crystal  functional  d(Hf-Si) to the leaving ligand in the reactant [Å]  sum of Wiberg-Mayer bond orders to the leaving ligand  relaxed stretching force constant of the bond being broken [N/m]  q_Bader(leaving ligand) in the reactant [e]  vertical electronic dissociation energy (unrelaxed fragments) [kJ/mol]
gas-phase reaction Hf(SiCl3)Cl3 → HfCl3 + SiCl3  PBE0-D3(BJ)  2.707  0.77  124  -0.45  276